According to TASK, interstitial H near the interface of nitrided SiO2 on Si(110) (bonded to 2 Si (charge +1) or 1 Si (charge -1), 9.4 Å into Si from interface 1) (remark: one site in one model; a metastable level in HSE06; its depth differs with its charge; the same calculation in HSE06 missed its lab check) has a transition level above valence band of Si (0/-1) of 0.61 eV.
At the GGA-PBEsol level, the 8-formula-unit CaTiO3 perovskite supercell with 3 Nd substituted for Ca and 3 Al for Ti (SG P1, 1 SQS cell, unstressed) (remark: not checked against measurements) shows a lowest zone-center optical phonon (40-atom cell, no LO-TO splitting) of 81 cm-1 and a highest zone-center optical phonon (40-atom cell, no LO-TO splitting) of 795 cm-1.
At the PBEsol on HSE06 geometries level, a Hf-on-La substitution next to a Hf-on-La substitution in hexagonal La2O3 [P-3m1] (charge +1, spin 1/2, about C1 symmetry, nucleus: La with 7 O at 2.39 to 2.63 Å, 4.01 Å from the atom with the most spin) (remark: this charge is never the stable one; the isotropic part lacks core polarization) shows an isotropic ¹³⁹La hyperfine coupling a of 20.8 MHz and an axial ¹³⁹La hyperfine coupling b (A∥ = a + 2b) of 0.45 MHz.
At the r2SCAN+rVV10//rev-vdW-DF2 level, CH3CH2CHC(ads) → CH3CHCHC(ads) + H(ads) on the Rh(100) surface (remark: the same calculation in rev-vdW-DF2 missed its lab check) shows an activation barrier from the adsorbed reactant of 0.42 eV.
At the ωB97X-D3(BJ) (ωB97X-V for some structures) level, the reactant complex of the gas-phase oxidative addition Ru(PhEt) + SiHCl3 → RuH(SiCl3)(PhEt) (triplet; PhEt: ethylbenzene) shows an entropy at 298 K and 1 bar relative to the separated reactants of -152.1 J/(mol K).
At the r2SCAN on HSE06 geometries level, a F-on-O substitution next to a Zr-on-Hf substitution in HfO2 [Pca2_1] (charge 0, spin 1/2, on the O site with 3 Hf at a mean 2.10 Å, about C1 symmetry, nucleus: Hf with 7 O at 2.05 to 2.20 Å, 3.35 Å from the atom with the most spin) (remark: hardly checked against measurements for such a metal; the electron may be partly the host's own; the isotropic part lacks core polarization) shows an isotropic ¹⁷⁷Hf hyperfine coupling a of -9.90 MHz and an axial ¹⁷⁷Hf hyperfine coupling b (A∥ = a + 2b) of 0.94 MHz.
According to RPBE on r2SCAN geometries, vacancy-mediated Bi diffusion in Ru2Al3 [I4/mmm] (substitutional on the Al site, paired with an Al vacancy, chemical potentials limited by the elemental phases or spontaneous vacancy formation, competing compounds neglected) (remark: the same calculation in r2SCAN missed its lab check; an upper bound; diffusion in real samples may be far faster) has an activation energy of diffusion with equilibrium vacancies (Ru-rich) of 2.64 eV and an activation energy of diffusion with equilibrium vacancies (Al-rich) of 3.76 eV.
According to r2SCAN+rVV10//rev-vdW-DF2, an adlayer of Me-amd on Al/Cu-terminated θ-CuAl2(101) (1.88 nm² cell, Me-amd: N,N'-dimethylacetamidinate) (remark: not checked against measurements) has a mean formation energy per adsorbate (0.5 per nm², against CH4(g), NH3(g) and H2(g)) of 3.35 eV, a mean formation energy per adsorbate (1.1 per nm², against CH4(g), NH3(g) and H2(g)) of 3.37 eV, a mean formation energy per adsorbate (2.1 per nm², against CH4(g), NH3(g) and H2(g)) of 3.44 eV, a mean formation energy per adsorbate (2.7 per nm², against CH4(g), NH3(g) and H2(g)) of 3.55 eV and a mean formation energy per adsorbate (3.2 per nm², against CH4(g), NH3(g) and H2(g)) of 3.64 eV.
According to r2SCAN meta-GGA, borosilicate glass with 4 B per 15 Si and one extra La atom (net charge +1, mean of the cells) (remark: not checked against measurements; the glass is a bond-switching model; a lower path may be missing; an electronic state is unsure) has a barrier to migrate 10 Å from its lowest site of 2.35 eV.
At the r2SCAN meta-GGA level, interstitial S at the 90° Shockley partial in Si [Fd-3m] (Burgers vector 1/6⟨112⟩, line along ⟨110⟩, glide plane (111), core structure: glide set, with the single-period reconstruction, one defect per 15.4 Å of line) shows a distance from S to its nearest atom (at the core, charge 0) of 2.11 Å, a Löwdin charge of S (at the core, charge 0) of -0.22 e, a distance of its best site from the core's centre (charge 0) of 1.2 Å and an excess Voronoi volume of its best site in the clean core (charge 0) of 1.2 %.
According to harmonic transition-state theory on r2SCAN+rVV10//rev-vdW-DF2, the reaction SiI2OCH(CH3)2* → SiIOCH(CH3)2* + I* on Si-terminated C49-TiSi2(021) (axes a < c < b) (remark: the same calculation in rev-vdW-DF2 missed its lab check on barriers; the saddle is mainly another motion than the bond's breaking) has a log10 of the forward rate constant in s⁻¹ (200 °C) of 10.4, a log10 of the forward rate constant in s⁻¹ (300 °C) of 10.7, a log10 of the forward rate constant in s⁻¹ (400 °C) of 10.9 and a log10 of the backward rate constant in s⁻¹ (300 °C, per site at unit coverages) of 3.2.
At the LAK on r2SCAN geometries level, an O atom (bonded to 3 Ga; 3.08 Å from the defect) at an O vacancy with one H 3.9 Å away (charge -1; as H on metal; the missing O was bonded to 2 Ga and 2 Zn; the metals nearest to the vacant site are Ga at 1.4 Å, Ga at 1.7 Å, Ga at 2.1 Å, Ga at 3.0 Å and Ga at 3.6 Å) in a-Ga-Zn-O (cation ratio Ga:Zn = 5:1) (remark: such values missed their lab check; a learned potential made the glass; metals trap two of the electrons) shows a quadrupole coupling C_Q of ¹⁷O of 5.02 MHz.
According to HSE06+D3(BJ), the sulfur vacancy with an added chlorine atom near the interface of amorphous HfO2 deposited on monolayer WS2 (1.5 Å from interface 1 in monolayer WS2) (remark: one site in one model; includes a wider rearrangement of the stack; not checked against measurements) has a binding energy (positive if bound) relative to a free Cl atom (charge 0 before and after) of 3.34 eV.
At the DD-r2SCAN level, Ca on Ga's site next to Cd on Ga's site in wurtzite GaN [P63mc] (in its lowest form at each charge) (remark: not checked against measurements) shows a lowest principal value of the elastic dipole (positive if it expands the crystal) (charge -1, Fermi level at the valence band top) of 21.8 eV, a middle principal value of the elastic dipole (positive if it expands the crystal) (charge -1, Fermi level at the valence band top) of 27.0 eV and a highest principal value of the elastic dipole (positive if it expands the crystal) (charge -1, Fermi level at the valence band top) of 27.3 eV.
At the HSE06 on r2SCAN+rVV10 geometries level, HfS2:Ta (space group P-3m1) with Ta substituting 11.1% of Hf, [Ta_Hf] = 1.7×10²¹ cm⁻³ (layered bulk, neutral dopants in a periodic supercell, undoped r2SCAN+rVV10 lattice parameters, without SOC) (remark: not checked against measurements) shows a computed band gap of the undoped host of 1.851 eV.
According to rev-vdW-DF2, the reaction NH3* + Br* → NH2* + HBr* on Mo/Si-terminated tetragonal MoSi2(110) (remark: not checked against measurements) has a reaction energy (each species adsorbed separately) of 1.33 eV.